compound & space group & system & theory & result \\
\hline
SnGe & P$\bar{3}$m1, #164 & biaxial ε$_{∥}$ = +0.8%, (0001) plane & r2SCAN & D(E) averaged from about 0.2 eV below to about 0.2 eV above E$_{F}$ 0.179 states/eV per atom; mean magnitude of the group velocity on the Fermi surface 4.291 10⁵ m/s; total energy per atom referenced to zero strain 1.037 meV per atom; ⟨σ$_{∥}$⟩ (tension positive) 0.803 GPa \\
Al$_{2}$Ga$_{3}$N$_{4}$Sb & Cm, #8 & - & r2SCAN & D(E) averaged from about 0.2 eV below to about 0.2 eV above E$_{F}$ 0.131 states/eV per atom \\
Co$_{2}$LuGe$_{2}$ & I4/mmm, #139 & -1.5% uniaxial strain parallel to [001] & LDA & D(E) averaged from about 0.2 eV below to about 0.2 eV above E$_{F}$ 0.661 states/eV per atom; total energy per atom referenced to zero strain 1.779 meV per atom; uniaxial stress (tension positive) -2.316 GPa \\
tungsten hemicarbide & Pnnm, #58 & - & mBEEF & D(E) averaged from about 0.2 eV below to about 0.2 eV above E$_{F}$ 0.476 states/eV per atom \\
CoGeSi & F$\bar{4}$3m, #216 & - & r2SCAN+rVV10 & D(E) averaged from about 0.2 eV below to about 0.2 eV above E$_{F}$ 0.367 states/eV per atom; mean magnitude of the group velocity on the Fermi surface 7.343 10⁵ m/s; direction-averaged Drude plasma frequency 6.326 eV; orientationally averaged ρλ figure of merit 9.430 10⁻¹⁶ Ω m² \\
RuNb$_{3}$ & Fm$\bar{3}$m, #225 & external pressure of 15 GPa & AM05 & D(E) averaged from about 0.2 eV below to about 0.2 eV above E$_{F}$ 0.500 states/eV per atom; mean magnitude of the group velocity on the Fermi surface 5.958 10⁵ m/s \\
Al$_{4}$AgMg & C2/m, #12 & biaxial ε$_{∥}$ = +1.6%, (001) plane & SCAN & D(E) averaged from about 0.2 eV below to about 0.2 eV above E$_{F}$ 0.357 states/eV per atom \\
HfPt2Au & I4/mmm & +1% biaxial strain in the (001) plane & PBEsol & D(E) averaged from about 0.2 eV below to about 0.2 eV above E$_{F}$ 0.285 states/eV per atom; mean magnitude of the group velocity on the Fermi surface 6.874 10⁵ m/s; total energy per atom referenced to zero strain 2.782 meV per atom; ⟨σ$_{∥}$⟩ (tension positive) 2.776 GPa \\